Crystal, Symmetry, Functional, Result
MnCoFe₅Ni, P4/mmm, MEAM (force field), VRH shear modulus G 69.31 GPa; VRH Young's modulus 183.6 GPa; elastic stiffness constant C11 303.9 GPa; elastic stiffness constant C12 56.40 GPa; elastic stiffness constant C13 157.2 GPa; elastic stiffness constant C33 221.9 GPa
PtHgIn, P4₂/mmc, PET-OMAD-S (machine-learned potential), VRH shear modulus G 13.87 GPa; VRH Young's modulus 39.78 GPa; elastic stiffness constant C11 117.3 GPa; elastic stiffness constant C12 90.61 GPa; elastic stiffness constant C13 90.92 GPa; elastic stiffness constant C33 120.0 GPa
Nb₆PbSi, Pm3̄, PET-OMat-S (machine-learned potential), VRH shear modulus G 55.00 GPa; VRH Young's modulus 147.2 GPa; max. Γ phonon freq. (computed cell) 235.7 cm^-1; Poisson's ratio (Voigt–Reuss–Hill average) 0.338; aggregate compressional wave velocity V_P 4.983 km s⁻¹; polycrystalline transverse sound velocity 2.466 km s⁻¹
Sn₂GeSi₅, Pm, DFT-PBE, VRH shear modulus G 46.26 GPa; VRH Young's modulus 112.8 GPa; max. Γ phonon freq. (computed cell) 469.7 cm^-1; Sn₃Si₅–Ge₃Si₅ mixing energy (Pm endmembers as reference) 7.101 meV per atom